DFT results

We ran HSE06-D3(BJ)//r²SCAN+rVV10 on tricarbonyl(trimethylenemethane)ruthenium adsorbed on a full inhibitor layer of (dimethylamino)trimethylsilane (bound by SiMe3(NMe2) + H* → SiC3H9* + C2H7N; 3.1 per nm²), less one molecule per cell, on HfO2(-111) (monoclinic, hydroxylated, terminal OH 2.3/nm², bridging OH 2.3/nm²) (1.31 nm² surface unit cell) (remark: not checked against measurements; the reference layer relaxed to a lower form) and found that its non-dissociative adsorption energy (negative if bound) is -0.61 eV. When tricarbonyl(trimethylenemethane)ruthenium adsorbed on TiN(111) fully covered by NH groups sitting where the next N atoms would be (0.93 nm² surface unit cell) is calculated with RPBE//r²SCAN+rVV10 (remark: not checked against measurements), the non-dissociative adsorption energy (negative if bound) is 0.29 eV.